Compound  Symmetry  System  Theory  Remark  Result
α-cristobalite SiO2(101) with 4.9 single silanols per nm²  -  C atom (bonded to 3 H and Al; C-Al 1.99 Å; one of 2 alike) of intact adsorbed AlMe3, coverage 0.61 per nm²  HSE06 ΔSCF on r²SCAN+rVV10 geometries  not checked against measurements  core-level C 1s binding-energy shift (relative to C bonded to 3 H and Al in gaseous AlMe3) -0.92 eV
AlRu  Pm3̄m  random substitution of aluminum by molybdenum, 6.1 per 100 lattice sites, or 12% of the Al sites  DFT-PBEsol  -  density of states at the Fermi level 0.66 states/(eV atom)
AlN  -  point defect Hf_Al  DFT-HSE06  a lower state may be missing; a further charge may be stable; this method missed its lab check  highest stable charge 1 e
near-surface H out-diffusion in Rh(111)  -  the most weakly bound atom of an adsorbed layer of 10.6 H atoms/nm² (6 per cell), with the others left on the surface, from its most stable site up to 2.15 Å deep to that on the surface, no tunneling  RPBE + harmonic transition-state theory on rescaled rev-vdW-DF2 geometries and vibrations  not checked against measurements  log10 of the rate constant in s⁻¹ (200 °C) 11.0; log10 of the rate constant in s⁻¹ (300 °C) 11.4; log10 of the rate constant in s⁻¹ (400 °C) 11.6
exchange reaction PtCl₂(CO)₂(g) + Zn(C₂H₅)₂(g) → Pt(C₂H₅)Cl(CO)₂(g) + Zn(C₂H₅)Cl(g)  -  -  ωB97X-D3(BJ)  -  activation entropy at 298 K and 1 bar (from separated reactants, singlet path) -188.9 J/(mol K); zero-point contribution to the activation enthalpy (from separated reactants, singlet path) 1.1 kJ/mol
oxygen vacancy with incorporated sulfur near the interface between amorphous HfO₂ and the amorphous InGaZnO₄ beneath it  -  0.8 Å into the amorphous InGaZnO4 from interface 1  HISS  one site in one model; a nearby site is lower; a lower state of another sort isn't counted; includes a wider rearrangement of the stack; a lower structure may be missing; the passivant doesn't stay bonded at the defect; not checked against measurements  passivation reaction energy (negative if exothermic) exchanging atoms with orthorhombic S8 (Fermi level at mid-gap of amorphous InGaZnO4) -1.75 eV; passivation reaction energy (negative if exothermic) from H2S, releasing H2 (Fermi level at mid-gap of amorphous InGaZnO4) -1.25 eV
rock-salt GaN co-doped with 8.33 at.% Zn and 8.33 at.% Zr (cation basis)  -  stress-free, one quasi-random Ga40Zn4Zr4N48 cell  DFT-r2SCAN  not checked against measurements  lattice constant a 4.273 Å
wurtzite-type AlN with strontium substituted on 8.33% and hafnium on 8.33% of the cation sites  -  stress-free, one quasi-random Al40Sr4Hf4N48 cell  r²SCAN+rVV10  -  volume per cation site 22.78 Å³; c/a ratio 1.583; mean internal parameter u 0.3851
OH adsorbed on the W(110)(2×1)-O surface with O in threefold hollows at 1/2 ML  -  coverage 0.88 per nm², intact  vdW-DF2  -  shortest bond from adsorbate O to surface W 2.18 Å
gas-phase dissociative ionization e⁻ + AlH2(nPr) → AlH2 + nPr⁺ (rearranged) + 2 e⁻  -  -  PBE0-D3(BJ)//ωB97X-D3(BJ)  not checked against measurements  thermochemical threshold energy at 0 K 10.30 eV
gas-phase ion-pair formation e⁻ + TeMe2 → TeMe⁻ + CH3⁺ + e⁻  -  -  CCSD(T)//ωB97X-D3(BJ)  not checked against measurements  thermochemical threshold energy at 0 K 10.33 eV
wurtzite InN  P63mc  Ru on In's site  DFT-r2SCAN  the spin is unsure  unpaired electrons (charge +3) 2; unpaired electrons (charge +2) 1; local moment on the Ru atom (charge +3, in its PAW sphere) 1.05 μB; local moment on the Ru atom (charge +2, in its PAW sphere) 0.59 μB
the gas-phase reaction Se(iPr)2 → SeH(iPr) + propene  -  -  ωB97M-V//PBE0-D3(BJ) in PySCF  not checked against measurements  reaction enthalpy at 298 K 88.3 kJ/mol
Al(C₂H₅)F(ads) on CoAl(110) with Al/Co termination  -  -  rev-vdW-DF2  -  shortest bond from adsorbate Al to surface Co 2.47 Å; shortest bond from adsorbate Al to surface Al 2.69 Å; shortest bond from adsorbate F to surface Al 1.96 Å; Al-C bond length within the adsorbate 1.97 Å; C-H bond length within the adsorbate 1.10 Å; C-C bond length within the adsorbate 1.53 Å
a-In–Ga–Zn–O with cation ratio In:Ga:Zn = 1:1:2  -  O atom (bonded to 1 Ga and 2 Zn; 2.89 Å from the defect) at interstitial H (charge +1; as a hydroxyl; nearest metals Ga at 2.4 Å, Zn at 2.5 Å, Ga at 3.2 Å, In at 3.3 Å and In at 3.6 Å)  DFT-r2SCAN  not checked against measurements; a learned potential made the glass; without the cell's charged background, about 0.2 eV higher per unit of positive charge; with the core hole its sign may differ  initial-state O 1s binding-energy shift (relative to its element's mean in the defect-free film) 0.01 eV; initial-state O 1s binding-energy shift (relative to the same atom without the defect) 0.09 eV
freestanding rutile-type TiO₂ (P42/mnm) nanosheet with (110) faces and a thickness of 4 cation layers  -  2×1 cell, with 2 HCl taken up on each face per 38 Å² cell  r²SCAN+rVV10  not checked against measurements; sensitive to the arrangement of H  magnitude of the difference between its faces' vacuum levels 0.02 eV; change in ionisation energy from the bare film (from the bulk band edge, mean of both faces) 0.00 eV
gas-phase dissociative electron attachment e⁻ + AsMe3 → AsMe2 + CH3⁻  -  -  r²SCAN-D4//ωB97X-D3(BJ)  not checked against measurements  thermochemical threshold energy at 0 K 2.64 eV
gas-phase dissociation tBuCHO → tBu + HCO  -  parent molecule: 2,2-dimethylpropanal  B2GP-PLYP-D3(BJ)//ωB97X-D3(BJ)  not checked against measurements  bond dissociation energy at 0 K 3.31 eV
reactant complex (RC) for the ligand-exchange reaction MoF₅ + SiH₂Cl₂ → MoClF₄ + SiH₂ClF in the gas phase  -  doublet  ωB97X-D3(BJ)  -  Si-F distance (bond that the reaction forms) 2.78 Å; Si-F Mayer bond order (bond that the reaction forms) 0.05
electron-impact dissociative attachment of C₂H₅Cl gas forming CH₃CHCl and H⁻  -  parent molecule: chloroethane  CCSD(T)//ωB97X-D3(BJ)  not checked against measurements  thermochemical threshold energy at 0 K 3.40 eV
HfCl₄ on a Si(100)-(2×1) slab whose dimer atoms each carry one Cl  -  coverage 0.85 per nm², intact  rev-vdW-DF2//r²SCAN+rVV10  not checked against measurements  adsorption energy (negative if bound) -0.29 eV
polar orthorhombic (Pca21) ZrO2 with Mg on 3.12% of the cation sites and compensating vacancies on 1.56% of the O sites  -  (111) film at -3% biaxial strain, one quasi-random Zr31MgO63 cell  r²SCAN+rVV10  -  mean Born effective charge of Mg 2.27 e; mean Born effective charge of Zr 5.34 e; mean Born effective charge of O -2.66 e
amorphous Ga-Zn oxide (Ga:Zn = 5:1)  -  Ga atom (neighbours O at 1.85, 1.89 and 1.91 Å; nearest metal Ga at 3.04 Å; 1.89 Å from the defect) with the most spin in its sphere at an O vacancy (charge +1; the missing O was bonded to 2 Ga and 1 Zn; nearest metals Ga at 1.9 Å, Ga at 2.0 Å, Zn at 2.5 Å, Ga at 3.0 Å and Ga at 3.2 Å)  LAK on r²SCAN geometries  not checked against measurements; a learned potential made the glass; the isotropic part lacks core polarization; this form is never the stable one in HSE06  isotropic ⁶⁹Ga hyperfine coupling 2009 MHz; principal ⁶⁹Ga hyperfine value (smallest in size) 1945 MHz; principal ⁶⁹Ga hyperfine value (middle in size) 1950 MHz; principal ⁶⁹Ga hyperfine value (largest in size) 2130 MHz
Sr-for-Zn substitution at the (213̄0) 180° domain wall of wurtzite-structure ZnO  -  an IDB* with a kink every 2½ cells, whose step moves those kinks, charge 0, one defect per 89 Å² of wall  r²SCAN on r²SCAN+rVV10 geometries  not checked against measurements  binding energy to the wall (positive if they attract) 0.122 eV; size of its energy difference between the two domains 0.000 eV
the gas-phase dissociative ionization e⁻ + Mo(NtBu)2H2 → Mo(NtBu)H2⁺ + NtBu + 2 e⁻  -  -  PBE0-D3(BJ)//ωB97X-D3(BJ)  not checked against measurements; the double hybrid and the other functionals disagree  thermochemical threshold energy at 0 K 11.64 eV
hydrogenated amorphous silicon carbide (SiC:H) with 42% H (modelled as Si40C44H60)  -  reaction Si-C + H2O → Si-OH + H-C of one molecule with one Si-C bond, at one 1.86 Å bond picked as typical, with the attacked Si bonded to 1 H and 3 C, and the leaving C to 4 Si at angles of 95°, 104° and 109° to the bond  r²SCAN+rVV10  this method missed its lab check on reaction energies; the glass is a bond-switching model  reaction energy (from the free gas and the empty glass, negative if favourable) 0.54 eV
SiF₃N(CH₃)₂ on the Si-terminated IrSi(011) surface (axes b < a < c)  -  -  detailed balance with unit sticking on r²SCAN+rVV10//rev-vdW-DF2  the same calculation in rev-vdW-DF2 missed its lab check on binding energies  log10 of the desorption rate constant in s⁻¹ (200 °C) 5.6; log10 of the desorption rate constant in s⁻¹ (300 °C) 7.7; log10 of the desorption rate constant in s⁻¹ (400 °C) 9.2
CoBr(CO)⁺ → Co(CO)⁺ + Br (gas phase)  -  -  ωB97M-V//ωB97X-D3(BJ)  not checked against measurements  dissociation energy at 0 K 2.03 eV
reaction Pt(MeCp)(CH3)3(g) + SiH2Cl2(g) → PtSi(s) + cyclo[C(CH2)CHCHCHCH](g) + 3/2 C2H4(g) + 2 H2(g) + 2 HCl(g)  -  -  optB88-vdW//rev-vdW-DF2  this method missed its lab check, putting depositions too far uphill  electronic reaction energy 1.79 eV; reaction free energy with each gas at 1 bar (200 °C) -1.43 eV; reaction free energy with each gas at 1 bar (300 °C) -1.99 eV; reaction free energy with each gas at 1 bar (400 °C) -2.56 eV
the gas-phase dissociative ionization e⁻ + ZnMe(CH2SiMe3) → Zn(CH2SiMe3)⁺ + CH3 + 2 e⁻  -  -  r²SCAN-D4//ωB97X-D3(BJ)  not checked against measurements  thermochemical threshold energy at 0 K 9.87 eV
one Rh atom on free-standing pristine monolayer 1H-MoS₂, at 2% biaxial tension  -  -  RPBE on r²SCAN+rVV10 geometries  the same calculation in r2SCAN+rVV10 missed its lab check  binding energy (at its deepest site, against the free atom, positive if bound) 2.46 eV; energy relative to the free atom (at the transition state for passing through) 0.71 eV
gaseous TiMeF  -  name: fluoro(methyl)titanium  B2GP-PLYP-D3(BJ)//ωB97X-D3(BJ)  not checked against measurements  vertical ionization energy 7.44 eV; adiabatic ionization energy 7.24 eV